Calculations on BeSnSb2 (space group I-42d) with r²SCAN+rVV10 yield a density of 5.54 g/cm³, an energy above competing phases of -18 meV/atom and a cohesive energy of 3.26 eV/atom.